compound  symmetry  theory  result  lab value
MgO  R-3m  r2SCAN meta-GGA  rigidity modulus 97.6 GPa; Young's modulus of elasticity 245 GPa; negative ratio of transverse to axial strain 0.25; ρ 3.57 g/cm3; bulk modulus −V(∂P/∂V) 164 GPa; universal elastic anisotropy index 1.5  MgO (Fm-3m): Young's modulus 315 GPa (ceramic, 293 K); MgO (cubic, Fm-3m): Poisson's ratio 0.18; MgO (magnesia, Fm-3m): density 3.58 g/cm³; MgO (periclase, Fm-3m): shear modulus 131 GPa (298 K, isotropic aggregate (VRH)); MgO (phase not stated): bulk modulus 156 GPa (isothermal, Murnaghan fit to 94.1 GPa, diamond anvil compression)
Ni7InP2  I4/mmm  r2SCAN meta-GGA  E_f -0.39 eV/atom  -